First-principles data

crystal; symmetry; case; theory; remark; result
Co2NiSi6 (cobalt nickel silicide); I4/mmm; (100) slab, film thickness 3.8 Å; PBEsol; -; E_vac − EF 4.79 eV
SnGe2 (tin germanide); P3m1; neutral F in an interstitial position, in the germanium-rich limit, using a cell of 24 atoms; PBE; doubtful: it includes the strain energy of another functional's geometry; energy of formation -2.07 eV
NbVC; P3m1; neutral Nb vacancy, 27-atom cell, from the pure elements; PBEsol; -; energy of formation 4.52 eV
Mo2PAs3; Cm; Sn substituting for P, 1 in 6; PBEsol; -; "unit cell dimension a 8.982 angstrom; length of lattice vector b 3.259 angstrom; c-axis lattice parameter 7.647 angstrom; ⟨d⟩ from the doped site to its 6 NNs 2.698 angstrom; volume change per atom 1.807 %"
ordered Cd0.25Zn0.75O(11-20) surface; P3m1; film thickness 8.4 Å; PBE; -; E_vac − E_VBM 5.84 eV
CuAu-ordered InGaP2; P-4m2; -; PBE; -; "unit cell dimension a 4.039 angstrom; c-axis lattice parameter 5.759 angstrom"
Y-Ru compound Y5Ru2; C2/c; (001) slab, film thickness 10.7 Å; PBE; -; average DOS within approximately ±0.2 eV of the Fermi level 0.779 states/eV per atom
Nb-Co-Pb compound NbCoPb; F-43m; -; PBE; -; electron band mass 1.49 m₀